DFT results

Compound & Functional & Remark & Result \\
\hline
F-43m LiAlGe(100) on I41/amd BaCu2O2(001) & r²SCAN+rVV10 & - & work of separation per unit area 1.88 J/m^2; shortest interfacial contact distance 1.77 Å; interface dipole Δ 2.23 eV \\
tantalum tetratelluride (100) [P4/mcc] on a Co2AlSi2(11-20) [P-3m1] substrate & r²SCAN+rVV10 & - & work of separation per unit area 1.08 J/m^2; shortest interfacial contact distance 2.50 Å; contact potential difference Φ(TaTe4) − Φ(Co2AlSi2) -0.18 eV \\
Rh(111) on La2SiO5(−101) (X1 oxyorthosilicate structure) & r²SCAN+rVV10 & this method failed a lab check: a work of adhesion's change between two substrates & interface separation energy 1.32 J/m^2; work of adhesion (lesser of the work of separation and twice the metal surface energy) 1.32 J/m^2; contact angle 120 deg \\
hafnium oxide (100) [P4_2/nmc] on a barium ditelluride (112) [I4/mcm] substrate & r²SCAN+rVV10 & - & work of separation per unit area 0.82 J/m^2; shortest interfacial contact distance 2.67 Å; interface dipole Δ -0.58 eV \\
copper germanium telluride (010) [Imm2] on an YGe(010) [Cmcm] substrate & r²SCAN+rVV10 & - & work of separation per unit area 1.28 J/m^2; shortest interfacial contact distance 2.30 Å; contact potential difference Φ(Cu2GeTe3) − Φ(YGe) 2.01 eV \\
Fm-3m TaN(100) on Pmc21 AlGaN2(010) [wurtzite (10-10)] & r²SCAN+rVV10 & this method failed a lab check: work of separation & work of separation per unit area 2.40 J/m^2 \\
vanadium nitride (001) with an antimony(0001) overlayer & r²SCAN+rVV10 & - & interface separation energy 0.67 J/m^2; work of adhesion (lesser of the work of separation and twice the metal surface energy) 0.60 J/m^2; contact angle 0 deg; interface distance d_int 2.68 Å \\
Cu(001) on N-ended Ta2N(−12−11) (ε-Fe2N structure) & r²SCAN+rVV10 & - & interface separation energy 2.85 J/m^2; work of adhesion (lesser of the work of separation and twice the metal surface energy) 2.85 J/m^2; contact angle 66 deg; interface distance d_int 1.38 Å \\
nickel disilicide (111) [Fm-3m] on a molybdenum disilicide (001) [I4/mmm] substrate & r²SCAN+rVV10 & - & work of separation per unit area 2.62 J/m^2; shortest interfacial contact distance 2.26 Å; contact potential difference Φ(NiSi2) − Φ(MoSi2) 0.01 eV \\
tungsten(110) [Im-3m] on a TaVO5(100) [Pnma] substrate & r²SCAN+rVV10 & this method failed a lab check: work of separation & work of separation per unit area 2.03 J/m^2 \\
calcium fluoride (111) with an AgMg(110) overlayer & r²SCAN+rVV10 & this method failed a lab check: a work of adhesion's change between two substrates & interface separation energy 0.50 J/m^2; work of adhesion (lesser of the work of separation and twice the metal surface energy) 0.50 J/m^2; contact angle 123 deg \\
NbPd3(112) [I4/mmm] on a Ta6S(100) [C2/c] substrate & r²SCAN+rVV10 & - & work of separation per unit area 3.85 J/m^2; shortest interfacial contact distance 2.47 Å; contact potential difference Φ(NbPd3) − Φ(Ta6S) 1.06 eV \\
tin dioxide (101) with an iridium(001) overlayer & r²SCAN+rVV10 & this method failed a lab check: a work of adhesion's change between two substrates & interface separation energy 2.90 J/m^2; work of adhesion (lesser of the work of separation and twice the metal surface energy) 2.90 J/m^2; contact angle 101 deg \\
C2/c Ta2O5(100) on P63/mmc WS2(0001) & r²SCAN+rVV10 & - & work of separation per unit area 0.38 J/m^2; shortest interfacial contact distance 2.96 Å; interface dipole Δ 0.13 eV \\
bismuth oxyfluoride (001) [P4/nmm] on a BaB2Se6(001) [Cmce] substrate & r²SCAN+rVV10 & - & work of separation per unit area 0.32 J/m^2; shortest interfacial contact distance 2.67 Å; interface dipole Δ -0.71 eV \\
magnesium germanium arsenide (100) [I-42d] on a NbBO4(100) [I4_1/amd] substrate & r²SCAN+rVV10 & - & work of separation per unit area 1.05 J/m^2; shortest interfacial contact distance 1.96 Å; interface dipole Δ -0.39 eV \\